First-principles data

With PBE, we obtain for a (11-20) thin film of CdS (about 8 Å thick) a valence band maximum below the vacuum level of 6.12 eV.